First-principles data

compound; symmetry; system; method; ΔH_f [eV/atom]
WMoTa2N4; P-6m2, #187; 2/2 SL; PET-OMat-S (machine-learned potential); -0.73